a-InGaZnO4 at a low density of 5.53 g/cm³, O atom (bonded to 1 In and 2 Zn; 3.50 Å from the defect) at an O vacancy holding one H (charge -1; as H on metal; the missing O was bonded to 2 In and 1 Ga; nearest metals In at 1.4 Å, In at 2.1 Å, Ga at 2.7 Å, Ga at 3.2 Å and Zn at 3.2 Å) | HSE06 on r²SCAN geometries (remark: such values missed their lab check; a learned potential made the glass; it may ionize in a larger cell; metals trap two of the electrons, and in HSE06 such forms are almost never as stable as charge +1) | ¹⁷O quadrupolar coupling constant C_Q: 4.60 MHz
a-In–Ga–Zn–O with cation ratio In:Ga:Zn = 1:1:4, O atom (bonded to 2 In and 1 Zn; 3.76 Å from the defect) at interstitial H (charge -1; as a hydroxyl; nearest metals Zn at 2.2 Å, Zn at 2.3 Å, In at 2.5 Å, Zn at 2.7 Å and Zn at 2.9 Å) | DFT (r2SCAN) (remark: such values missed their lab check; a learned potential made the glass; metals trap two of the electrons, and in HSE06 such forms are almost never as stable as charge +1; includes a lasting rearrangement of the glass) | ¹⁷O quadrupolar coupling constant C_Q: 4.49 MHz | electric-field-gradient (EFG) asymmetry η: 0.84
amorphous In-Ga-Zn oxide (In:Ga:Zn = 4:1:1), O atom (bonded to 3 In and 1 Zn; 3.13 Å from the defect) at interstitial H (charge -1; as a hydroxyl; nearest metals In at 2.3 Å, Zn at 2.4 Å, In at 2.6 Å, In at 2.7 Å and In at 3.4 Å) | DFT (r2SCAN) (remark: such values missed their lab check; a learned potential made the glass; it may ionize in a larger cell; metals trap two of the electrons, and in HSE06 such forms are almost never as stable as charge +1; includes a lasting rearrangement of the glass) | ¹⁷O quadrupolar coupling constant C_Q: 3.50 MHz | electric-field-gradient (EFG) asymmetry η: 0.54
amorphous In-Ga-Zn oxide (In:Ga:Zn = 1:3:2), O atom (bonded to 1 In and 2 Ga; 3.95 Å from the defect) at an O vacancy (charge 0; the missing O was bonded to 1 In, 1 Ga and 1 Zn; nearest metals Ga at 1.4 Å, Zn at 1.6 Å, In at 2.4 Å, Ga at 3.1 Å and In at 3.4 Å) | HSE06 on r²SCAN geometries (remark: such values missed their lab check; a learned potential made the glass) | ¹⁷O quadrupolar coupling constant C_Q: 5.81 MHz
a-In–Ga–Zn–O with cation ratio In:Ga:Zn = 4:2:3, O atom (bonded to 2 In and 1 Zn; to 3 In and 1 Zn without the defect; 2.43 Å from the defect) at an O vacancy (charge +2; the missing O was bonded to 1 In, 1 Ga and 2 Zn; nearest metals Zn at 2.1 Å, In at 2.5 Å, Ga at 2.6 Å, Zn at 2.7 Å and Zn at 3.5 Å) | LAK on r²SCAN geometries (remark: such values missed their lab check; a learned potential made the glass; includes a lasting rearrangement of the glass) | ¹⁷O quadrupolar coupling constant C_Q: 5.66 MHz
amorphous In-Ga-Zn oxide (In:Ga:Zn = 5:1:3), O atom (bonded to 2 In and 2 Zn; 3.25 Å from the defect) at an O vacancy holding one H (charge +1; as H on metal; the missing O was bonded to 2 In and 2 Zn; nearest metals Zn at 1.7 Å, In at 2.5 Å, In at 2.7 Å, Zn at 2.8 Å and Ga at 3.1 Å) | HSE06 on r²SCAN geometries (remark: such values missed their lab check; a learned potential made the glass; includes a lasting rearrangement of the glass) | ¹⁷O quadrupolar coupling constant C_Q: 2.51 MHz
glassy Ga2O3, O atom (bonded to 3 Ga; 3.95 Å from the defect) at interstitial H (charge -1; as a hydroxyl; nearest metals Ga at 2.4 Å, Ga at 2.7 Å, Ga at 2.8 Å, Ga at 2.9 Å and Ga at 3.1 Å) | HSE06 on r²SCAN geometries (remark: such values missed their lab check; a learned potential made the glass; metals trap two of the electrons, and in HSE06 such forms are almost never as stable as charge +1) | ¹⁷O quadrupolar coupling constant C_Q: 5.38 MHz
amorphous In-Ga-Zn oxide (In:Ga:Zn = 10:1:1), O atom (bonded to 4 In; 2.92 Å from the defect) at interstitial H (charge -1; as a hydroxyl; nearest metals In at 2.6 Å, In at 2.7 Å, In at 2.7 Å, In at 2.8 Å and In at 2.9 Å) | DFT (r2SCAN) (remark: such values missed their lab check; a learned potential made the glass; it may ionize in a larger cell; metals trap two of the electrons, and in HSE06 such forms are almost never as stable as charge +1) | ¹⁷O quadrupolar coupling constant C_Q: 1.24 MHz | electric-field-gradient (EFG) asymmetry η: 0.68